hexagonal SnNb$_{3}$S$_{6}$ (P6$_{3}$22); r²SCAN + SOC (remark: The undoped crystal's own electrons and holes change the coefficient by 10 μV/K or more up to 10²¹ per cm³ at 300 K, up to 10²¹ at 600 K and up to 10²¹ at 900 K, and the second set's often at heavier doping and lower temperature too. Those values hang on the overlap, and on giving electrons and holes the same relaxation time. r2SCAN can close a real gap. HSE06 gives these bands no gap); intrinsic electrical conductivity divided by the relaxation time at 300 K 100 ×10¹⁸ per Ω m s; intrinsic electrical conductivity divided by the relaxation time at 600 K 100 ×10¹⁸ per Ω m s; intrinsic electrical conductivity divided by the relaxation time at 900 K 97 ×10¹⁸ per Ω m s
AgScHfS4 (Imma), at 600 K; r2SCAN; cubic anharmonic force as a percentage of the harmonic force at classical thermal displacements 28; four-phonon scattering as a percentage of all scattering of heat-carrying phonons 16; 100 × κ$_{C}$/(κ$_{P}$ + κ$_{C}$) 19
Cu2MoS4 (P-42m); r²SCAN+rVV10; square root of the per-axis mean-square displacement (MSD) of Cu at 298 K 0.123 Å; square root of the per-axis mean-square displacement (MSD) of Mo at 298 K 0.094 Å; square root of the per-axis mean-square displacement (MSD) of S at 298 K 0.115 Å
ZnMnF6 (R-3), at 600 K; r²SCAN+U; cubic anharmonic force as a percentage of the harmonic force at classical thermal displacements 25; four-phonon scattering as a percentage of all scattering of heat-carrying phonons 20; 100 × κ$_{C}$/(κ$_{P}$ + κ$_{C}$) 18
tetragonal Be$_{2}$GeSiAs$_{4}$ (I-4); r²SCAN + SOC (remark: The undoped crystal's own electrons and holes change the coefficient by 10 μV/K or more up to 10¹⁸ per cm³ at 900 K, and the second set's often at heavier doping and lower temperature too. Those values hang on the gap, and on giving electrons and holes the same relaxation time. r2SCAN usually makes a gap too narrow. HSE06 gives these bands a gap of 1.15 eV); S (undoped, τ ∝ 1/DOS, 600 K) -350 μV/K; S (undoped, τ ∝ 1/DOS, 900 K) -242 μV/K
trigonal BaSrV$_{4}$N$_{8}$ (P-31m); r2SCAN; mean phonon frequency ⟨ω⟩ for Ba atoms 93 1/cm; mean phonon frequency ⟨ω⟩ for Sr atoms 116 1/cm; mean phonon frequency ⟨ω⟩ for V atoms 373 1/cm; mean phonon frequency ⟨ω⟩ for N atoms 486 1/cm
rhombohedral nickel orthotellurate (R3); r²SCAN+U; square root of the per-axis mean-square displacement (MSD) of Ni at 298 K 0.064 Å; square root of the per-axis mean-square displacement (MSD) of Te at 298 K 0.051 Å; square root of the per-axis mean-square displacement (MSD) of O at 298 K 0.069 Å
cubic TaRhGe (F-43m), temp. 600 K; r2SCAN; cubic anharmonic force as a percentage of the harmonic force at classical thermal displacements 16; four-phonon scattering as a percentage of all scattering of heat-carrying phonons 5; 100 × κ$_{C}$/(κ$_{P}$ + κ$_{C}$) 1
hexagonal LuPdAs (P-62m); HSE06 + SOC; S (undoped, τ ∝ 1/DOS, 300 K) 1 μV/K; S (undoped, τ ∝ 1/DOS, 600 K) 3 μV/K; S (undoped, τ ∝ 1/DOS, 900 K) 19 μV/K
lautite (CuAsS) (Pnma), temp. 600 K; r2SCAN; Λ$_{median}$ of heat-carrying phonons 70 nm; median speed of heat-carrying phonons 2.4 km/s; thermal-conductivity-weighted median phonon lifetime 22 ps
Sc2O2Te (I4/mmm); HSE06 + SOC; intrinsic carrier concentration at 300 K 2.9e+15 cm^-3; intrinsic carrier concentration at 600 K 1.3e+18 cm^-3; intrinsic carrier concentration at 900 K 1.2e+19 cm^-3
orthorhombic Ba$_{3}$Al$_{2}$P$_{4}$ (Pnma); r²SCAN + SOC; intrinsic Seebeck coefficient along the a axis at 900 K -258 μV/K; thermoelectric power of the undoped crystal parallel to the b axis at 900 K -313 μV/K; thermopower S (undoped, c direction, 900 K) 67 μV/K
alpha-sodium aluminate, temp. 600 K; r2SCAN; cutoff frequency for 50% of the phonon heat transport 208 1/cm; cutoff frequency for 90% of the phonon heat transport 469 1/cm
Ag2MgSiTe4 (I-42m, #121), at 300 K; r²SCAN+rVV10; lattice thermal conductivity along the a axis within a single 100 nm grain 0.86 W m⁻¹ K⁻¹; lattice thermal conductivity κ$_{L}$ of an individual 100 nm crystallite along the b axis 0.86 W m⁻¹ K⁻¹; lattice thermal conductivity along the c axis within a single 100 nm grain 0.52 W m⁻¹ K⁻¹
trigonal Hg$_{5}$SeS$_{4}$ (P3m1); r²SCAN+rVV10; DOS at E$_{F}$ with SOC 0.00 per eV per atom
tetragonal SrAl$_{2}$Te$_{4}$ (I422), temp. 600 K; r²SCAN+rVV10; cubic anharmonic force as a percentage of the harmonic force at classical thermal displacements 26; four-phonon scattering as a percentage of all scattering of heat-carrying phonons 20; 100 × κ$_{C}$/(κ$_{P}$ + κ$_{C}$) 13